DFT results

ordered Y3PTe1.5S0.5 (space group C2/m) by r2SCAN+rVV10 -> DOS at the Fermi level 0.37 per eV per atom
ordered Ba0.5Sr0.5ZnGe (space group P-3m1) by r2SCAN -> DOS at the Fermi level 0.18 per eV per atom
La2Rh9B6 (space group P6/mmm) by r2SCAN -> DOS at the Fermi level 0.22 per eV per atom
LaLuNi2Al4 intermetallic (space group Amm2) by r2SCAN -> DOS at the Fermi level 0.48 per eV per atom
barium iridium gallium germanide (BaIr2GaGe) (space group I4mm) by r2SCAN -> DOS at the Fermi level 0.35 per eV per atom
MgV2Pd8 (space group C2/m) by r2SCAN -> DOS at the Fermi level 0.76 per eV per atom
FeNi4Ir2 intermetallic (space group C2/m) by r2SCAN -> DOS at the Fermi level 0.90 per eV per atom
hafnium iron boride (HfFeB3) (space group Cmcm) by r2SCAN -> DOS at the Fermi level 0.21 per eV per atom
Tb6Ni2Ga intermetallic (space group Immm) by r2SCAN -> DOS at the Fermi level 0.83 per eV per atom
Ca2Cu3Ga5 intermetallic (space group P-4m2) by r2SCAN -> DOS at the Fermi level 0.32 per eV per atom
ordered Hf0.5Ti0.5Ag2 (space group P4/mmm) by r2SCAN -> DOS at the Fermi level 0.34 per eV per atom
Sc7NCl12 (space group R-3) by r2SCAN -> DOS at the Fermi level 0.16 per eV per atom
thulium copper antimonide (TmCuSb2) (space group P4/nmm) by r2SCAN -> DOS at the Fermi level 0.30 per eV per atom
KCuMnSe2S (space group Cmcm) by r2SCAN -> DOS at the Fermi level 0.34 per eV per atom
CaPdGa6 intermetallic (space group P4/mmm) by r2SCAN -> DOS at the Fermi level 0.26 per eV per atom
Ti3CrNi12 intermetallic (space group P4/mmm) by r2SCAN -> DOS at the Fermi level 0.57 per eV per atom